Simulation summary

Crystal  Symmetry  Case  Functional  Remark  Result
one F atom on free-standing graphene with a Stone-Wales defect  -  at the transition state for passing through  r2SCAN+rVV10  bonds of the sheet break open  net spin moment 1 μB
MnCl2(10-14) surface  -  reaction Mn* + 2 Cl* + 2 HCOOH(g) → Mn vacancy + Mn(HCOO)2(g) + 2 HCl(g) at a top Mn atom (originally bonded to 5 Cl), A = 1.58 nm² per surface cell  r2SCAN+rVV10  this method missed its lab check on which materials etch  overall reaction energy per atom removed 3.17 eV
IrSi  No. 62  free-standing (001) slab, 1.26 nm thick,, 16-atomic-layer slab, Si-terminated on both sides, unrelaxed spacing of 0.89 Å to the subsurface Ir layer  DFT-r2SCAN  -  relaxed interlayer spacing (layers 1 and 2 from the top) 0.790 Å; relaxed interlayer spacing (layers 2 and 3 from the top) 0.445 Å; relaxed interlayer spacing (layers 3 and 4 from the top) 0.941 Å
gaseous Si(OMe)3(OiPr)  -  name: isopropoxytrimethoxysilane  G0W0@ωB97X-D3(BJ)//ωB97X-D3(BJ)  -  binding energy of occupied level 1 (counted from the highest, with levels of like energy grouped) 10.6 eV; binding energy of occupied level 2 (counted from the highest, with levels of like energy grouped) 10.9 eV; binding energy of occupied level 3 (counted from the highest, with levels of like energy grouped) 11.3 eV; binding energy of occupied level 4 (counted from the highest, with levels of like energy grouped) 11.6 eV; binding energy of occupied level 5 (counted from the highest, with levels of like energy grouped) 12.0 eV; binding energy of occupied level 6 (counted from the highest, with levels of like energy grouped) 12.3 eV
AlCl3* → AlCl2* + Cl* on Al-terminated θ-CuAl2(001) with 6.8 I/nm² preadsorbed  -  lateral cell area: 1.46 nm²  harmonic transition-state theory on RPBE//rev-vdW-DF2  the surface itself rearranges; the saddle has no imaginary mode on a rigid slab; the layer rearranges into a higher form than its reference, and a lower one may exist; may be too fast, as any rise to the separated fragments isn't counted  log10 of the forward rate constant in s⁻¹ (200 °C) -8.6; log10 of the forward rate constant in s⁻¹ (300 °C) -5.1; log10 of the forward rate constant in s⁻¹ (400 °C) -2.6
clean Cu2O(111) with adsorbed ClF3  -  coverage 0.81 per nm², reacted: split into Cl (on Cu) and 3 × F (on Cu), 3 Cl-F bonds opened  rev-vdW-DF2//r2SCAN+rVV10  not checked against measurements; its spin isn't that in which it was relaxed; the gap nearly closes, so it's sensitive to the cell and method; distant slab atoms move, so it may depend on the cell's size; the surface is metastable, as it has a lower form  reactive adsorption energy from the gas (negative if exothermic) -7.07 eV
monolayer MoS2 capped with amorphous HfO2  -  Hf atom (bonded to 6 O at 2.07 to 2.21 Å; 2.1 Å from the defect's centre; 5.3 Å into the amorphous HfO2 from the interface) at an O vacancy (charge 0; 5.1 Å into the amorphous HfO2 from the interface) in a stack  HSE06 on HSE06+D3(BJ) geometries  one small model of the interface  intrinsic-atomic-orbital (IAO) charge of Hf (ground state) 1.24 e
beta-Si3N4  -  substitutional silver on the silicon site, charge +1, spin 2, about Cs symmetry, nucleus: N with 2 Si at 1.71 Å and 1 Ag at 2.05 Å, 3.08 Å from the atom with the most spin  DFT-HSE06  the ground state is unsure  net p spin on the atom (in its PAW sphere) 0.377 electrons
wurtzite AlN  P63mc  Ti on Al's site next to Zn on Al's site, charge -1, spin 1/2, about Cs symmetry, nucleus: Al with 4 N at 1.87 to 1.91 Å, 3.19 Å from the atom with the most spin, mean of 2 alike  PBEsol on HSE06 geometries  -  quadrupole coupling eQVzz/h of ²⁷Al -2.70 MHz; net spin on the atom (in its Voronoi cell) 0.011 electrons
WSe2  -  recoiling W atom, 2H polytype, bonded to 6 Se, 150-atom cell at 0 K, at r2SCAN+rVV10's lattice, kicked along [-1 0.5 0.5 0.29], 24° from pointing at a bonded neighbour, on a line that passes 1.0 Å from the Se atom 2.3 Å ahead, one trajectory after a recoil of 35.7 eV  r2SCAN molecular dynamics  -  number of vacant Se sites left 0.00; number of vacant W sites left 1; number of atoms left out of place (interstitial, shifted or on another element's site) 3; number of atoms that took a like atom's site 1; final distance of the struck atom from its site 3.5 Å
4H-SiC  -  complex formed by substitutional magnesium on the silicon site and substitutional magnesium on the silicon site, 4H polytype, charge 0, spin 2, on the hexagonal site of Si and the quasi-cubic site of Si, about C1 symmetry, nucleus: Mg with 4 C at 2.06 to 2.13 Å, part of the defect, 2.06 Å from the atom with the most spin  PBEsol on HSE06 geometries  a state with opposed spins is lower; the ground state is unsure; the isotropic part lacks core polarization  isotropic ²⁵Mg hyperfine coupling a 1.77 MHz; axial ²⁵Mg hyperfine coupling b (A∥ = a + 2b) 0.47 MHz
hydroxylated (101) face of α-cristobalite SiO2 with 4.9 OH nm⁻² present as single silanols  -  band of the O-H stretch of OH bonded to Si (the higher in wavenumber of 2 such; one mode per cell) at the reacting site after the step Zn-O-H* + HfCl4 → Zn-O-HfCl3* + HCl (earlier: ZnMe2 binds at O-H and loses Me as CH4, then H2O replaces the grafted group's Me with OH, releasing CH4), A_cell = 1.6 nm²  rev-vdW-DF2  such values missed their lab check in r2SCAN+rVV10; the product may have lower forms  harmonic wavenumber 3699 cm-1
anatase (TiO2)  -  substitutional nickel on the titanium site, total spin moment of 1 μB in the -1 charge state and 2 μB in the -2 charge state  DFT-HSE06  a lower electronic state was found; such barriers missed their lab check, and real ones can be far lower  classical capture barrier from the configuration-coordinate curves (electron capture at charge -1) 0.20 eV; Marcus capture barrier (electron capture at charge -1) 0.16 eV
rhombohedral LaAlO3  R-3c  Ca on La's site next to interstitial H, in its lowest form at each charge  DFT-r2SCAN  rough, as the host's stress is far from linear; the pair may not be bound; not checked against measurements  pressure coefficient of the transition level's height above the valence band (0/-2) 11 meV/GPa; pressure coefficient of the transition level's depth below the conduction band (0/-2) -17 meV/GPa
O_i point defect near the interface of a-HfO2 on a-InGaZnO4  -  0.0 Å deep into amorphous HfO2 (interface 1), Q = +2 bonded to 2 O, Q = -2 bonded to 1 Ga + 1 Hf + 1 Zn  TASK  one site in one model; one charge is only metastable; the glass itself may hold the carrier; its depth differs with its charge; the same calculation in HSE06 missed its lab check  transition level above valence band of amorphous InGaZnO4 (+2/+1) -0.56 eV
ordered Hf0.5Zr0.5O2  No. 7  complex formed by substitutional nitrogen on the oxygen site and substitutional scandium on the hafnium site, polar orthorhombic phase, Hf and Zr in alternate (001) planes, charge +1, spin 1/2, on the O site with 2 Hf and 1 Zr at a mean 2.11 Å, about C1 symmetry, nucleus: Hf with 7 O at 2.08 to 2.29 Å, 3.1 Å from the atom with the most spin  r2SCAN on HSE06 geometries  the isotropic part lacks core polarization  isotropic ¹⁷⁷Hf hyperfine coupling a 26.9 MHz; axial ¹⁷⁷Hf hyperfine coupling b (A∥ = a + 2b) 2.40 MHz
the transition state for diffusion of F into the Mo(111) surface  -  the most weakly bound atom of an adsorbed layer of 9.7 F atoms/nm² (5 per cell), with the others left on the surface, between its most stable site up to 2.15 Å deep and that 2.15 to 4.3 Å deep  rev-vdW-DF2  -  largest displacement of a host atom (in the cell, from all its F atoms together) 0.53 Å; strain energy of the host lattice (in the cell, from all its F atoms together) 2.80 eV
monoclinic ZrO2(001) after fluorination, with 7.5 bridging F per nm²  -  recoil ejection of ZrF2 from the surface, kick along the outward normal to the entire ZrF2 group with the ligands it shares with neighbours, 4 Zr–O and 2 F–Zr surface bonds, Zr 1.14 Å beneath the top atom, cell area 1.07 nm², 0 K  r2SCAN molecular dynamics  not checked against measurements; may be off, as the trajectory didn't conserve energy well; it passes close to another atom; a weaker kick sends it skimming sideways, and might free it in the end; the threshold for a recoil of one of its atoms alone could be quite different  threshold recoil energy (at which the Zr leaves as ZrF2O) 13.4 eV
bare NiAl(110) surface  -  ordered monolayer of the phosphonic acid C18H39O3P (R-PO(OH)2 → RPO3* + H2, R = octadecyl), 4.33 molecules/nm², 1 per cell  rev-vdW-DF2  -  number of gauche bonds in the tails 0 per cell; mean number of bonds to the surface 4 per molecule; mean bond length from the molecule's O to the surface's Al 1.90 Å; bond length from the molecule's O to the surface's Ni 2.09 Å
hydroxylated (110) face of rutile SnO2 with 4.7 terminal OH and 4.7 bridging OH per nm²  -  reaction OH* + NH3 → NH2* + H2O (surface group's replacement), lateral cell area of 1.29 nm²  RPBE//r2SCAN+rVV10  not checked against measurements; other bonds change too; sensitive to the slab's thickness  reaction energy (from the separated reactants to the separated products) -0.04 eV; desorption energy of the gaseous product -0.29 eV
gaseous Me-amd  -  name: the neutral radical of the N,N'-dimethylacetamidinato ligand  G0W0@ωB97X-D3(BJ)//ωB97X-D3(BJ)  not checked against measurements  binding energy of occupied level 7 (counted from the highest, with levels of like energy grouped) 13.4 eV; binding energy of occupied level 8 (counted from the highest, with levels of like energy grouped) 14.2 eV; binding energy of occupied level 9 (counted from the highest, with levels of like energy grouped) 14.4 eV; binding energy of occupied level 10 (counted from the highest, with levels of like energy grouped) 14.4 eV; binding energy of occupied level 11 (counted from the highest, with levels of like energy grouped) 15.0 eV; binding energy of occupied level 12 (counted from the highest, with levels of like energy grouped) 15.6 eV
otherwise clean Si(001)-(2×1) surface  -  reaction F* + H* → HF(g) (recombinative desorption) at facing atoms of two dimer rows (Ge-F and Ge-H), lateral cell area of 2.36 nm²  rev-vdW-DF2//r2SCAN+rVV10  not checked against measurements; a state with two lone dangling bonds may have a lower, spin-polarized form  reaction energy (to the separated products) 0.95 eV; reaction energy (to the adsorbed products, before desorption) 0.66 eV; desorption energy of the gaseous product 0.29 eV
amorphous indium-zinc oxide (1:2 In:Zn)  -  Zn atom (bonded to 4 O; 3.99 Å from the defect) at an O vacancy holding two H (charge +2; as one H on metal and a hydroxyl; the missing O was bonded to 2 In and 1 Zn; nearest metals Zn at 1.9 Å, In at 2.0 Å, In at 2.0 Å, In at 3.2 Å and Zn at 3.9 Å)  HSE06 on r2SCAN geometries  such values missed their lab check; a learned potential made the glass  quadrupole coupling C_Q of ⁶⁷Zn 20.8 MHz
monoclinic HfO2(001) after amination, with bridge-bonded NH2 at 3.8 nm⁻² and bridge-bonded OH at 3.8 nm⁻²  -  Cl atom (bonded to Hf; one of 2 alike) of intact adsorbed HfCl4, adsorption density 0.95 nm⁻²  PBEsol ΔSCF on r2SCAN+rVV10 geometries  its lab check passed, but had no case like this; the surface is metastable, as it has a lower form  core-level Cl 2p3/2 binding energy (from the vacuum level of the adsorbate-free surface, calibrated to one measured line) 203.16 eV
single Pt-for-Ti substitution 0.8 Å under the mixed Si–Ti termination of TiSi(210)  -  axes b < c < a  rev-vdW-DF2  -  height of Pt above the clean surface's top atoms -0.94 Å; displacement of Pt from the lattice site 0.11 Å; distance from Pt to the nearest Si 2.43 Å; Bader charge of Pt -1.09 e; largest displacement of a host atom 0.07 Å
TiO2 (anatase, 16 f.u.) with Ti partially replaced by 1 Al and 1 V  -  minimum-energy configuration among those sampled, fully optimized, Pm symmetry, axes as in undistorted anatase, ordered a ≤ b  PBEsol on r2SCAN+rVV10 geometries  this method missed its lab check  optical permittivity along a 6.77; optical permittivity along b 6.69; optical permittivity along c 6.29
reaction of HF with Cd(OH)(H2O)2–SH (model compound for CdS) that cleaves the Cd–S linkage in aqueous solution  -  3 added explicit waters, c(etchant) = 1 mol/L, via initial addition of the new group to the metal  LC-ωPBE-D3(BJ)/SMD//B3LYP-D4  this method missed its lab check; the change with temperature is unreliable; the metal has fewer neighbors than in many solids, so may react far more easily than its film; the metal may hold too few waters; ωB97M-V's barriers on metals are below measured ones  log10 of the Eyring rate per bond in s⁻¹ (80 °C, 1 mol/L of etchant) 3.2
wurtzite CdS (P63mc) with an I-for-S substitution level of 1.39%, 2.8×10²⁰ per cm³  -  neutral dopants in a periodic supercell, lattice constants fixed at the undoped r2SCAN+rVV10 values, without SOC  DFT-r2SCAN  the same calculation in HSE06 missed its lab check  rise of the absorption edge (undoped host with as many electrons in rigid bands) 0.768 eV; optical effective mass (undoped host with as many electrons in rigid bands) 0.305 m_e; unscreened plasma energy (undoped host with as many electrons in rigid bands) 1.12 eV
wurtzite ZnO  P63mc  Ag on Zn's site next to a vacancy of O, net spin 0 μB at charge +1 and 1 μB at charge 0  DFT-HSE06  one charge is never the lowest (negative U); from an extrapolated curve; such barriers missed their lab check, and real ones can be far lower  classical capture barrier from the configuration-coordinate curves (electron capture at charge +1) 0.01 eV; Marcus capture barrier (electron capture at charge +1) 0.01 eV; Marcus capture barrier (hole capture at charge 0) 0.09 eV
the aqueous oxidation of the Si-Si bond of Si(SiH3)(OH)2-SiH3 (a cluster model of silicon) by H2O2  -  no further explicit waters, etchant at 1 mol/L, one-step oxidation  r2SCAN-D4/SMD//B3LYP-D4  this method missed its lab check  Gibbs energy of the reactant complex relative to the separated reactants (25 °C) 18.3 kJ/mol; Gibbs energy of the transition state relative to the separated reactants (2 Si-O bonds form, Si-Si breaks, O-O breaks and H transfer, 25 °C) 69.9 kJ/mol; Gibbs energy of the product complex relative to the separated reactants (25 °C) -532.2 kJ/mol
amorphous gallium-zinc oxide (1:1 Ga:Zn)  -  O atom (bonded to 2 Ga and 1 Zn; 2.96 Å from the defect) at an O vacancy holding two H (charge 0; as two H on metals; the missing O was bonded to 2 Ga and 1 Zn; nearest metals Ga at 1.8 Å, Zn at 2.0 Å, Zn at 3.0 Å, Zn at 3.1 Å and Ga at 3.2 Å)  HSE06 on r2SCAN geometries  such values missed their lab check; a learned potential made the glass; includes a lasting rearrangement of the glass; the sign means little, as η is near 1  quadrupole coupling C_Q of ¹⁷O -4.07 MHz
amorphous Ta2O5 with 4.7 OH per nm²  -  Al atom (in C3H8AlO2; bonded to 2 O, and to 2 O of the surface) of the adsorbed product of the step O-AlMe(OiPr)* + H2O → O-Al(OH)(OiPr)* + CH4 (earlier: AlMe2(OiPr) monomer binds at O-H and loses Me as CH4), coverage 0.79 per nm²  r2SCAN ΔSCF on r2SCAN+rVV10 geometries  not checked against measurements; one small patch, and a learned potential made the glass; the surface is metastable, as it has a lower form; the product may have lower forms  core-level Al 2p3/2 binding-energy shift (relative to Al bonded to O and 2 C in gaseous AlMe2(OiPr)) -0.87 eV; initial-state part of the Al 2p3/2 shift (relative to Al bonded to O and 2 C in gaseous AlMe2(OiPr)) 0.09 eV; final-state (screening) part of the Al 2p3/2 shift (relative to Al bonded to O and 2 C in gaseous AlMe2(OiPr)) -0.96 eV